Compound	System	Method	Remark	Energy of the final state relative to the neutral passivated site alone and an electron at the conduction edge of Si [eV]
N atom with a dangling bond and two back bonds to Si near the boundary between nitridated SiO2 and the (001) Si substrate	1.9 Å into the amorphous SiO2 from interface 2, total charge -1, reaction: N-H → bare N + H in a nearby bond	HSE06	one path at one site in one model; the products have a lower arrangement; not checked against measurements	3.39